* alpha-quartz silicon(IV) oxide (P3_221), B–Ge defect pair (B(Si)–Ge(Si)), charge 0, spin 1/2, about C1 symmetry, nucleus: Si with 4 O at 1.61 to 1.62 Å, 4.35 Å from the atom with the most spin: DD-PBE0 on HSE06 geometries (remark: the isotropic part lacks core polarization) isotropic hyperfine constant a(²⁹Si) 1.24 MHz, anisotropic HF interaction constant b for ²⁹Si (defined by A∥ = a + 2b) -0.15 MHz
* diamond cubic elemental silicon (Fd-3m), Ni on a lattice site (Ni(Si)), charge -2, spin 1, about C3v symmetry, nucleus: Si with 4 Si at 2.36 Å, 5.9 Å from the atom with the most spin, mean of 6 alike: DD-PBE0 on HSE06 geometries (remark: the isotropic part lacks core polarization) isotropic hyperfine constant a(²⁹Si) -13.7 MHz, anisotropic HF interaction constant b for ²⁹Si (defined by A∥ = a + 2b) -1.65 MHz
* β-trisilicon tetranitride (P6_3/m), Zn at the Si position (Zn(Si)), charge 0, spin 1, about Cs symmetry, nucleus: Si with 4 N at 1.66 to 1.76 Å, 3.52 Å from the atom with the most spin, mean of 2 alike: HSE06 (remark: the isotropic part lacks core polarization) isotropic hyperfine constant a(²⁹Si) 3.02 MHz, anisotropic HF interaction constant b for ²⁹Si (defined by A∥ = a + 2b) -0.21 MHz
* 4H-carborundum, B–N defect pair (B(C)–N(C)), 4H polytype, charge +1, spin 1/2, on the hexagonal site of C and the quasi-cubic site of C, about C1 symmetry, nucleus: Si with 3 C at 1.87 to 1.91 Å and 1 B at 1.98 Å, 1.98 Å from the atom with the most spin: PBEsol on HSE06 geometries (remark: the isotropic part lacks core polarization) isotropic hyperfine constant a(²⁹Si) -3.26 MHz, anisotropic HF interaction constant b for ²⁹Si (defined by A∥ = a + 2b) -7.58 MHz